| compound | symmetry | case | functional | remark | result |
|---|---|---|---|---|---|
| PtMnTe4 | P2/m | - | r2SCAN+SOC | not the ground state | D(E) averaged from about 0.2 eV below to about 0.2 eV above EF 0.369 states/eV per atom; largest local magnetic moment (spin contribution) 3.780 Bohr magnetons; maximum on-site orbital magnetic moment (absolute value) 0.028 Bohr magnetons |
| VNb | Fd-3m | - | BEEF-vdW | - | D(E) averaged from about 0.2 eV below to about 0.2 eV above EF 1.683 states/eV per atom; Fermi-surface average of vF 3.841 10⁵ m/s |
| Co2Zn2Si | P-3m1 | - | DFT-PBEsol | - | D(E) averaged from about 0.2 eV below to about 0.2 eV above EF 0.572 states/eV per atom; Hill-averaged shear modulus GH 65.75 GPa; polycrystalline Young's modulus (Hill) 173.5 GPa; c11 266.0 GPa; c12 144.3 GPa; c13 87.16 GPa |
| InP | Fm-3m | fixed ScP cell | DFT-r2SCAN | - | D(E) averaged from about 0.2 eV below to about 0.2 eV above EF 0.443 states/eV per atom; Fermi-surface average of vF 7.445 10⁵ m/s |
| B4AlSb3As2 | Imm2 | uniaxially strained by +2.25% along [001], zero transverse strain | DFT-r2SCAN | - | D(E) averaged from about 0.2 eV below to about 0.2 eV above EF 0.063 states/eV per atom; total energy per atom referenced to zero strain 4.870 meV atom⁻¹; uniaxial tensile stress (negative in compression) 3.802 GPa |
| LaPdGa3 | I4mm | - | SCAN | - | D(E) averaged from about 0.2 eV below to about 0.2 eV above EF 0.420 states/eV per atom |
| Ga3In2Bi5 | I-4m2 | biaxial ε∥ = +1.6%, (100) plane | DFT-r2SCAN | - | D(E) averaged from about 0.2 eV below to about 0.2 eV above EF 0.088 states/eV per atom; total energy per atom referenced to zero strain 3.862 meV atom⁻¹; mean in-plane stress σ∥ (positive = tensile) 1.111 GPa |
| Ag2Au3Zn | P4/mmm | - | MS-B86bl | - | D(E) averaged from about 0.2 eV below to about 0.2 eV above EF 0.272 states/eV per atom |